First-principles data

- bare Co(0001), C atom (bonded to 2 C and S, and to Co of the surface) of intact adsorbed PhSH, coverage 1.19 per nm²: r2SCAN ΔSCF on r2SCAN+rVV10 geometries (remark: not checked against measurements; at best metastable, as a reacted form is lower) core-level C 1s binding-energy shift (relative to C bonded to 2 C and S in gaseous PhSH, after adding the adsorbate-free surface's work function) -1.31 eV, initial-state part of the C 1s shift (relative to C bonded to 2 C and S in gaseous PhSH, after adding the adsorbate-free surface's work function) 1.68 eV, final-state (screening) part of the C 1s shift (relative to C bonded to 2 C and S in gaseous PhSH, after adding the adsorbate-free surface's work function) -2.99 eV
- pristine TiN(100), C atom (bonded to N and 4 Ti of the surface) of reacted CF (split into C (on N and Ti) and F (on Ti)), adsorption density 0.86 nm⁻²: r2SCAN ΔSCF on r2SCAN+rVV10 geometries (remark: not checked against measurements; other products may be lower) XPS chemical shift of C 1s vs. C bonded to 4 H in CH4(g) (adsorbate-free surface work function added) -4.87 eV, initial-state C 1s binding energy shift (vs. C bound to 4 H in gaseous CH4, work function of the adsorbate-free surface added) 0.39 eV, final-state (FS) term of the C 1s CLS (ref. C bound to 4 H in CH4 gas, adsorbate-free surface WF added) -5.26 eV
- Ru(0001), with a quarter layer of O in hcp hollows (2×2), C atom (bonded to 3 F, and to Ru of the surface) of intact adsorbed CF3, coverage 0.99 per nm²: RPBE ΔSCF on r2SCAN+rVV10 geometries (remark: not checked against measurements) XPS chemical shift of C 1s vs. C bonded to 4 H in CH4(g) (adsorbate-free surface work function added) 3.03 eV
- α-Al2O3 (0001) (hydroxylated, bridging OH: 15.3 nm⁻²), C atom (in a molecule with no bond to the surface; bonded to H, C and 2 Co) of intact adsorbed dicobalt hexacarbonyl tert-butylacetylene, adsorption density 0.73 nm⁻²: HSE06 ΔSCF on r2SCAN+rVV10 geometries (remark: not checked against measurements) core-level C 1s binding-energy shift (relative to C bonded to H, C and 2 Co in gaseous CCTBA) -1.17 eV